[MACE-MPA-0 (machine-learned potential)] AlB2-type B2W: frequency of the lowest Γ-point optical mode (negative values denote imaginary frequencies) = 294.8 cm^-1
[MACE-MPA-0 (machine-learned potential)] cubic Cl3LiTl (Fm-3m): frequency of the lowest Γ-point optical mode (negative values denote imaginary frequencies) = -173.6 cm^-1
[GFN1-xTB (tight binding)] monoclinic ordered Sn0.5Ge0.5 (C2/m), +3% (010) biaxial strain (remark: doubtful: it relaxed to a cell whose proportions differ from the given one's by over 8%): frequency of the lowest Γ-point optical mode (negative values denote imaginary frequencies) = 44.85 cm^-1
[PBEsol] trigonal CO2 (P3_221): frequency of the lowest Γ-point optical mode (negative values denote imaginary frequencies) = 197.7 cm^-1, average high-frequency dielectric constant = 3.485, mean long-wavelength refractive index = 1.867, birefringence Δn (n_e − n_o) = 0.047 [expt.: CO2 (cubic): refractive index = 1.4 (at 589 nm, solid CO2)]
[r2SCAN+D3(BJ)] orthorhombic ordered Sc0.5In0.5N (Pmn2_1), uniaxial strain ε = +1.6% along [001]: frequency of the lowest Γ-point optical mode (negative values denote imaginary frequencies) = 96.55 cm^-1, average high-frequency dielectric constant = 6.346, mean long-wavelength refractive index = 2.519
[SevenNet-0 (machine-learned potential)] CuAu-I ordered In0.5Ga0.5As: frequency of the lowest Γ-point optical mode (negative values denote imaginary frequencies) = 69.01 cm^-1
[PBE] tetragonal O2Zr (P4_2/nmc) (remark: doubtful): frequency of the lowest Γ-point optical mode (negative values denote imaginary frequencies) = 73.17 cm^-1, birefringence Δn (n_e − n_o) = -0.158 [expt.: O2Zr (baddeleyite, P21/c): size of the birefringence = 0.07 (greatest minus least index)]
[PET-OMAD-S (machine-learned potential)] rhombohedral Hf2MoN4Ti (R3m): frequency of the lowest Γ-point optical mode (negative values denote imaginary frequencies) = 101.4 cm^-1
[MACE-MPA-0+D3(BJ) (machine-learned potential)] monoclinic SSe5 (C2) (remark: doubtful: it relaxed to a cell whose proportions differ from the given one's by over 8%): frequency of the lowest Γ-point optical mode (negative values denote imaginary frequencies) = 36.93 cm^-1
[SevenNet-l3i5 (machine-learned potential)] hexagonal NZr (P6_3/mmc), uniaxial strain ε = +0.5% along [0001]: frequency of the lowest Γ-point optical mode (negative values denote imaginary frequencies) = 167.8 cm^-1
[PBEsol] trigonal Ca2F6Sr (P-3m1), -2.4% (0001) biaxial strain: frequency of the lowest Γ-point optical mode (negative values denote imaginary frequencies) = 97.38 cm^-1, average high-frequency dielectric constant = 2.332
[PBEsol] orthorhombic AlGa2N3 (Imm2): frequency of the lowest Γ-point optical mode (negative values denote imaginary frequencies) = 173.5 cm^-1, average high-frequency dielectric constant = 5.439, mean long-wavelength refractive index = 2.332